DFT results

vdW-DF2 predicts that intermetallic FeCo4Pt6Mn (Pmm2, No. 25) has a net moment of 1.23 μB/atom.

PBEsol gives barium tantalum oxide (Ba2TaO4) (I4/mmm, No. 139) (+1.6% uniaxial strain along [001]) a volume of 15.8 Å³/atom.

LDA predicts that BaSrLaBiO6 (Cm, No. 8) (remark: doubtful) has a hole mass (harmonic mean over directions) of 1.316 m_e.

WC gives KAsSn2O6 (Amm2) (at 6 GPa) a theoretical band gap of 1.82 eV.

HSE06 predicts that intermetallic WRhNiAg (P4mm, No. 99) has a theoretical band gap of 0.00 eV.

LDA predicts that Hf2TaZrS8 (P3m1) has an energy of formation of -1.73 eV/atom.

r2SCAN predicts that yttrium cobalt telluride (Y3CoTe) (P21/m, No. 11) has an energy of formation of -0.68 eV/atom.

rev-vdW-DF2 gives titanium molybdenum tantalum sulfide (TiMo2TaS8) (P-6m2, No. 187) (+1.6% uniaxial strain along [1-100]) a volume of 18.6 Å³/atom.

PBEsol gives hafnium nickel gallium nitride (Hf4NiGaN2) (P-6m2, No. 187) a volume of 14.5 Å³/atom.

LDA gives Sr2ZrO2S2 (I4/mmm, No. 139) a refractive index at 589 nm of 2.737, an extinction coefficient at 589 nm of 0.003, a refractive index at 193 nm of 2.299 and an extinction coefficient at 193 nm of 1.801.

HSE06 predicts that TaSbRh6 (P4/mmm, No. 123) (-2.4% uniaxial strain along [110]) has a theoretical band gap of 0.00 eV.

PBEsol gives intermetallic Hg2PbBi5 (Cm, No. 8) a shortest distance from Hg to its first shell of neighbours of 3.037 Å and a longest distance from Hg to its first shell of neighbours of 3.852 Å.

HSE06 gives Al5P2AsSb2 (Imm2, No. 44) (at 1.5 GPa) a longest distance from Sb to its first shell of neighbours of 2.597 Å and a change in volume of -1.982 %.

PBE0 predicts that foordite (tin niobate) (+3% biaxial strain in the (001) plane) has a theoretical smallest direct gap of 3.476 eV.

r2SCAN+D3(BJ) gives ZrTeFI (R3m, No. 160) (on the lattice of ZrTeHI) a mean distance to the nearest neighbour of 2.575 Å and a mean distance from the F site to its 3 nearest neighbours of 2.178 Å.

HSE06 gives manganese(II) hexafluorotitanate (Fm-3m, No. 225) (-1.5% biaxial strain in the (111) plane) a net moment of 0.62 μB/atom.